With r2SCAN, we obtain for GaScCdSe$_2$Te$_2$ (space group #5) (remark: doubtful) a directionally averaged hole effective mass (harmonic mean) of 0.930 m₀.

Calculations on YTaO4 (space group Cmc21) with PBEsol yield an electron effective mass m* of 1.64 m₀.

Calculations on AlRhRuNb (space group #99) with HSE06 (remark: doubtful: it includes the strain energy of another functional's geometry) yield an enthalpy of formation of -0.8 eV/atom.

Calculations on RuPSe (space group #14) (at 12 GPa) with optPBE-vdW yield an atomic volume of 16 A^3/atom.